DFT results

Crystal & Space group & Case & Functional & Calculated direct band gap [eV] & measured \\
\hline
SnCdO2 & P4mm & at 1.5 GPa & PBE+D3(BJ) & 1.058 & - \\
BaTiO3 & Amm2 & -2.4% uniaxial strain along [100] & GGA-PBE & 3.165 & unstrained BaTiO3 (tetragonal, P4mm): smallest direct gap 3.13 eV (single crystal, 298 K, from k^2 extrapolation, optical absorption edge) \\